Computed values

When HT-clinoenstatite magnesium metasilicate (uniaxially strained by -1% along [001]) is calculated with PET-MAD-S 1.6 (machine-learned potential), the E_strain is 0.644 meV atom⁻¹ and the σ (uniaxial, tension positive) is -1.849 GPa.
We ran PBEsol on Ca₂H₃O₆P (space group P-62m, No. 189) (uniaxially strained by +3.6% along [0001]) (remark: doubtful) and found that its directional harmonic mean hole mass ⟨1/m_h*⟩⁻¹ is 4.195 m₀.